DFT results

amorphous InGaZnO<sub>4</sub> quenched at 270 K/ps, O atom (bonded to 1 In, 1 Ga and 1 Zn; 3.97 Å from the defect) at interstitial H (charge -1; as a hydroxyl; nearest metals Zn at 2.6 Å, In at 2.7 Å, In at 2.7 Å, In at 2.7 Å and In at 2.9 Å) by HSE06 on r²SCAN geometries (remark: such values missed their lab check; a learned potential made the glass; it may ionize in a larger cell; metals trap two of the electrons, and in HSE06 such forms are almost never as stable as charge +1) → electric quadrupole coupling constant C_Q of the O-17 nucleus -5.23 MHz
amorphous phase of In-Ga-Zn-O with 1:1:4 cation stoichiometry, O atom (neighbours Zn at 1.94 Å (which has 4 O), Zn at 2.07 Å (4 O), Zn at 2.10 Å (4 O), In at 2.18 Å (4 O); 1.91 Å from the defect) at an O vacancy holding one H (charge -1; as H on metal; the missing O was bonded to 4 Zn; nearest metals Zn at 1.9 Å, Zn at 2.1 Å, Zn at 2.1 Å, Zn at 2.8 Å and Zn at 3.0 Å) by HSE06 on r²SCAN geometries (remark: such values missed their lab check; a learned potential made the glass; it may ionize in a larger cell; metals trap two of the electrons, and in HSE06 such forms are almost never as stable as charge +1; the sign means little, as η is near 1) → electric quadrupole coupling constant C_Q of the O-17 nucleus -3.19 MHz, asymmetry parameter of the nuclear quadrupole interaction 0.93
aluminum and tantalum co-doped tetragonal-phase Hf<sub>0.5</sub>Zr<sub>0.5</sub>O<sub>2</sub> (P42/nmc), at 6.25% and 6.25% of cation sites, respectively, ε<sub>xx</sub> = ε<sub>yy</sub> = +2% referred to the polar phase's (001) plane, this phase's own lowest-energy orientation, one SQS realization, Hf<sub>14</sub>Zr<sub>14</sub>Al<sub>2</sub>Ta<sub>2</sub>O<sub>64</sub> by r²SCAN+rVV10 (remark: not checked against measurements; the tetragonal cell is distorted, and is tetragonal only on average) → mean electronic dielectric constant 4.75
hydrolytic cleavage of the Si-Si bond of Si(SiH<sub>3</sub>)<sub>2</sub>F-SiH<sub>3</sub> in liquid water (cluster model for Si), model with 3 extra explicit waters, reacting associatively in pure water by PBE0-D3(BJ)/SMD//B3LYP-D4 (remark: this method missed its lab check; in ωB97M-V/SMD it lies below a neighboring minimum, so is no barrier from that side) → G(TS1) − ΣG(isolated reactants) at 25 °C (Si–O bond formation and 2 H transfers) 68.4 kJ/mol
CH3NCO adsorbed on Ru(10-11) by RPBE//rev-vdW-DF2 (remark: the same calculation in rev-vdW-DF2 missed its lab check on binding energies) → harmonic ΔG<sub>ads</sub> at 200 °C, 10 Pa 0.30 eV, harmonic ΔG<sub>ads</sub> at 300 °C, 10 Pa 0.58 eV, harmonic ΔG<sub>ads</sub> at 400 °C, 10 Pa 0.86 eV
SiO<sub>2</sub>/Si(110), Si dangling bond (backed by three Si, a centre of the Pb family) near the interface, at a depth of 1.0 Å in the Si from interface 1 by HSE06 (remark: one site in one model; this method failed its lab check) → defect level (+1/0) above E<sub>V</sub> of silicon 0.08 eV, separation of the Si conduction-band bottom from the +1/0 charge-state transition level, E<sub>CBM</sub> − ε 1.05 eV, (+1/0) charge transition level above the a-SiO<sub>2</sub> VBM 3.61 eV, depth of the (+1/0) defect level below the conduction band edge of amorphous SiO<sub>2</sub> 3.86 eV, defect level (0/-1) above E<sub>V</sub> of silicon 0.93 eV, separation of the Si conduction-band bottom from the 0/-1 charge-state transition level, E<sub>CBM</sub> − ε 0.20 eV
gaseous Hf(OiPr)4, name: tetraisopropoxohafnium by PBE0-D3(BJ)//ωB97X-D3(BJ) (remark: not checked against measurements; the ion is at best metastable) → adiabatic electron affinity EA_ad -0.68 eV, vertical detachment energy of the anion 1.53 eV
antimony-doped 4H-SiC (P6_3mc) containing 3.0×10²¹ cm⁻³ of substitutional Sb_Si (6.25% of that sublattice), periodic supercell, dopant charge state q = 0, k site next to 4 C, undoped r2SCAN cell parameters, site point group 3m, SOC not included by HSE06 on r²SCAN geometries (remark: this method missed its lab check; another form is close in energy, and other methods may prefer it) → calculated Δ(E<sub>C</sub> − E<sub>V</sub>) on doping for the host-like band edges -0.172 eV
amorphous HfO<sub>2</sub> with 6.7×10¹⁴ OH/cm², bis(ethylcyclopentadienyl)ruthenium adsorbed on a full inhibitor layer of 3-hexyne (bound by hexyne + H* → C6H11*; 2.5 per nm²), in-plane cell area 1.19 nm² by rev-vdW-DF2//r²SCAN+rVV10 (remark: not checked against measurements; one patch of a glass that a learned potential made) → molecular adsorption energy (negative if bound) -0.66 eV
gaseous Mg(allyl), name: (allyl)magnesium by binary-encounter-Bethe (BEB) theory on Hartree-Fock orbitals with an ωB97M-V threshold (remark: not checked against measurements) → total cross section for ionization by electron impact at 8 eV 0.531 Å², total cross section for ionization by electron impact at 10 eV 1.75 Å², total cross section for ionization by electron impact at 12 eV 2.75 Å², total cross section for ionization by electron impact at 15 eV 4.12 Å², total cross section for ionization by electron impact at 20 eV 6.37 Å², total cross section for ionization by electron impact at 30 eV 9.20 Å²
fluorine substituting for oxygen in amorphous indium zinc oxide with In:Zn = 1:3, O site originally coordinated by three Zn (1.93, 1.96, 2.19 Å) and one In (2.17 Å) by r²SCAN (remark: a learned potential made the glass; not checked against measurements; one site in one model; in a larger cell the conduction band may take its electrons) → E<sub>c</sub> − ε(+/−) -1.09 eV
monoclinic ZrO2 (space group P21/c), Te on O's site, on the O site with 4 Zr neighbours at a mean 2.21 Å, net spin 0 μB at charge +6 and 1 μB at charge +5 by HSE06 (remark: it has rearranged away from the named sites; one charge is never the lowest (negative U); an unsure charge correction; such energies were too low in their lab check) → vertical optical emission energy, conduction band to defect, charge +6 before capture 1.64 eV